Computed values

- trimolybdenum silicide (space group Pm-3n): PBEsol + non-self-consistent spin-orbit coupling on rescaled r2SCAN geometries (remark: not checked against measurements) bulk ballistic conductance per area at 300 K (along [111]) 0.765 ×10¹⁵ S/m²
- rhodium silicide (space group P2₁3): RPBE on rescaled r2SCAN geometries (remark: not checked against measurements) bulk ballistic conductance per area at 300 K (along [10-1]) 0.104 ×10¹⁵ S/m²
- tungsten (space group Im-3m): PBEsol + non-self-consistent spin-orbit coupling on rescaled r2SCAN geometries (remark: not checked against measurements) bulk ballistic conductance per area at 300 K (along [1-21]) 0.858 ×10¹⁵ S/m²
- zirconium nitride (space group Fm-3m): PBEsol + non-self-consistent spin-orbit coupling on rescaled r2SCAN geometries (remark: not checked against measurements) bulk ballistic conductance per area at 300 K (along [011]) 1.14 ×10¹⁵ S/m²
- titanium trialuminide (space group I4/mmm), D0_22 structure: r2SCAN (remark: not checked against measurements) bulk ballistic conductance per area at 300 K (along [110]) 0.494 ×10¹⁵ S/m²
- titanium disilicide (space group Fddd), lattice parameters ordered a < b < c: r2SCAN (remark: not checked against measurements) bulk ballistic conductance per area at 300 K (along [1-10]) 0.622 ×10¹⁵ S/m²
- tantalum phosphide (space group I4₁md): RPBE on rescaled r2SCAN geometries (remark: not checked against measurements) bulk ballistic conductance per area at 300 K (along [11-1]) 0.0309 ×10¹⁵ S/m²
- Mo3Al (space group Pm-3n): PBEsol + non-self-consistent spin-orbit coupling on rescaled r2SCAN geometries (remark: not checked against measurements) bulk ballistic conductance per area at 300 K (along [1-21]) 0.503 ×10¹⁵ S/m²
- scandium trialuminide (space group Pm-3m): RPBE on rescaled r2SCAN geometries (remark: not checked against measurements) bulk ballistic conductance per area at 300 K (along [100]) 0.574 ×10¹⁵ S/m²
- IrAl (space group Pm-3m): r2SCAN (remark: not checked against measurements) bulk ballistic conductance per area at 300 K (along [1-21]) 0.309 ×10¹⁵ S/m²
- copper (space group Fm-3m): RPBE on rescaled r2SCAN geometries (remark: not checked against measurements) bulk ballistic conductance per area at 300 K (along [1-21]) 1.07 ×10¹⁵ S/m²
- iridium (space group Fm-3m): PBEsol on rescaled r2SCAN geometries (remark: not checked against measurements) bulk ballistic conductance per area at 300 K (along [1-21]) 2.02 ×10¹⁵ S/m²
- titanium nitride (space group Fm-3m): RPBE on rescaled r2SCAN geometries (remark: not checked against measurements) bulk ballistic conductance per area at 300 K (along [100]) 1.10 ×10¹⁵ S/m²
- PtAl (space group P213): RPBE on rescaled r2SCAN geometries (remark: not checked against measurements) bulk ballistic conductance per area at 300 K (along [1-21]) 0.231 ×10¹⁵ S/m²
- silver (space group Fm-3m): PBEsol + non-self-consistent spin-orbit coupling on rescaled r2SCAN geometries (remark: not checked against measurements) bulk ballistic conductance per area at 300 K (along [001]) 0.870 ×10¹⁵ S/m²
- tungsten carbide (space group P-6m2): RPBE on rescaled r2SCAN geometries (remark: not checked against measurements) bulk ballistic conductance per area at 300 K (along [2-1-10]) 0.275 ×10¹⁵ S/m²
- tantalum (space group Im-3m): r2SCAN (remark: not checked against measurements) bulk ballistic conductance per area at 300 K (along [111]) 1.71 ×10¹⁵ S/m²
- rhodium metal (space group Fm-3m): PBEsol + non-self-consistent spin-orbit coupling on rescaled r2SCAN geometries (remark: not checked against measurements) bulk ballistic conductance per area at 300 K (along [100]) 2.35 ×10¹⁵ S/m²
- ruthenium aluminide (space group Pm-3m): PBEsol + non-self-consistent spin-orbit coupling on rescaled r2SCAN geometries (remark: not checked against measurements) bulk ballistic conductance per area at 300 K (along [1-10]) 1.34 ×10¹⁵ S/m²